Computed values

| Compound | Space group | System | Theory | Density of states within about 0.4 eV of the Fermi energy [states/eV per atom] |
|---|---|---|---|---|
| Ru3Cu3Al2 intermetallic | No. 166 | Ru_Cu× center (next to 2 Cu and 6 Ru), 32 atoms per supercell | GGA-PBE | 0.701 |